Calculated properties

## orthorhombic Ta3B4 [Immm, #71], (010) top surface, current along [100], single crystal with fully diffuse surfaces
r2SCAN + a Boltzmann size-effect model results
remark: not checked against measurements; its bulk resistivity comes from a calculation that missed its lab check
thin-film resistivity at 295 K and 5 nm thickness: 17.6 μΩ cm
thin-film resistivity at 295 K and 10 nm thickness: 12.6 μΩ cm
thin-film resistivity at 295 K and 20 nm thickness: 10.0 μΩ cm

## orthorhombic GaPtSc [Pnma, #62], averaged over orientations, single crystal with fully diffuse surfaces
r2SCAN+SOC + a Boltzmann size-effect model results
remark: not checked against measurements; its bulk resistivity comes from a calculation that missed its lab check
thin-film resistivity at 295 K and 5 nm thickness: 53.5 μΩ cm
thin-film resistivity at 295 K and 10 nm thickness: 44.0 μΩ cm
thin-film resistivity at 295 K and 20 nm thickness: 39.3 μΩ cm
thin-film resistivity at 295 K and 50 nm thickness: 36.6 μΩ cm

## orthorhombic Ag2Ca [Imma, #74], (010) top surface, current in that plane and perpendicular to [100], single crystal with fully diffuse surfaces
r2SCAN + a Boltzmann size-effect model results
remark: not checked against measurements; its bulk resistivity comes from a calculation that missed its lab check
thin-film resistivity at 295 K and 5 nm thickness: 20.6 μΩ cm
thin-film resistivity at 295 K and 10 nm thickness: 14.6 μΩ cm
thin-film resistivity at 295 K and 20 nm thickness: 11.3 μΩ cm

## orthorhombic Au3Hf [Pmmn, #59], averaged over orientations, single crystal with fully diffuse surfaces, with the a axis shorter than b
r2SCAN+SOC + a Boltzmann size-effect model results
remark: not checked against measurements; its bulk resistivity comes from a calculation that missed its lab check
thin-film resistivity at 295 K and 5 nm thickness: 43.7 μΩ cm
thin-film resistivity at 295 K and 10 nm thickness: 35.0 μΩ cm
thin-film resistivity at 295 K and 20 nm thickness: 30.6 μΩ cm
thin-film resistivity at 295 K and 50 nm thickness: 28.1 μΩ cm

## orthorhombic Co2MoB4 [Immm, #71], (101) top surface, current in that plane and perpendicular to [010], single crystal with fully diffuse surfaces
r2SCAN + a Boltzmann size-effect model results
remark: not checked against measurements; its bulk resistivity comes from a calculation that missed its lab check
thin-film resistivity at 295 K and 5 nm thickness: 37.5 μΩ cm
thin-film resistivity at 295 K and 10 nm thickness: 27.0 μΩ cm
thin-film resistivity at 295 K and 20 nm thickness: 21.1 μΩ cm